DFT (PBEsol) gives orthorhombic FeCoPtNi (Pmmm) (uniaxial ε_[010] = -1.5%, ε⊥ = 0) (remark: doubtful) a strain energy of 2.923 meV/atom.